Computed values

reaction Cu(hfac)(cod)(g) + 1/2 HCOOH(g) → Cu(s) + Hhfac(g) + cod(g) + 1/2 CO2(g), Hhfac: hexafluoroacetylacetone (enol), cod: 1,5-cyclooctadiene, hfac: hexafluoroacetylacetonate / RPBE//rev-vdW-DF2 (remark: this method missed its lab check, putting depositions too far uphill) / reaction energy without zero-point or thermal corrections -0.33 eV / ΔrG at 200 °C, pi = 1 bar for every gas -1.16 eV / ΔrG at 300 °C, pi = 1 bar for every gas -1.32 eV / ΔrG at 400 °C, pi = 1 bar for every gas -1.48 eV
reaction Ti(N(CH3)2)3Cp(g) + Si2H6(g) → TiSi2(s) + CpH(g) + 3 CH3NCH2(g) + 4 H2(g) / RPBE//rev-vdW-DF2 (remark: this method missed its lab check, putting depositions too far uphill) / reaction energy without zero-point or thermal corrections 2.95 eV / ΔrG at 200 °C, pi = 1 bar for every gas -1.46 eV / ΔrG at 300 °C, pi = 1 bar for every gas -2.25 eV / ΔrG at 400 °C, pi = 1 bar for every gas -3.04 eV
reaction ScCp2Cl(g) + 5/14 Si3H8(g) → ScSi(s) + 2 CpH(g) + 1/14 SiCl2(g) + 6/7 HCl(g) / optB88-vdW//rev-vdW-DF2 (remark: this method missed its lab check, putting depositions too far uphill) / reaction energy without zero-point or thermal corrections 2.56 eV / ΔrG at 200 °C, pi = 1 bar for every gas 1.62 eV / ΔrG at 300 °C, pi = 1 bar for every gas 1.41 eV / ΔrG at 400 °C, pi = 1 bar for every gas 1.22 eV